Computed values

Calculations on the C-vacancy pair (C(O)–V(O)) in bixbyite In2O3 (Ia-3, cubic) (charge +1, spin 1/2, about C1 symmetry, nucleus: In with 4 O at 2.06 to 2.30 Å and 1 C at 2.12 Å, 2.12 Å from the atom with the most spin) with DFT-HSE06 (remark: this charge is never the stable one; the isotropic part lacks core polarization) yield a Fermi contact hyperfine parameter a of ¹¹⁵In of -285 MHz and a ¹¹⁵In dipolar hyperfine coupling T (A∥ = A_iso + 2T) of 4.39 MHz.
Calculations on interstitial N in InGaZnO4 (P2/m) (Ga and Zn ordered in rows, charge +2, spin 1/2, about Cs symmetry, nucleus: In with 6 O at 2.11 to 2.23 Å, 4.46 Å from the atom with the most spin, mean of 2 alike) with r2SCAN on HSE06 geometries (remark: the isotropic part lacks core polarization) yield a Fermi contact hyperfine parameter a of ¹¹⁵In of 6.14 MHz and a ¹¹⁵In dipolar hyperfine coupling T (A∥ = A_iso + 2T) of 0.59 MHz.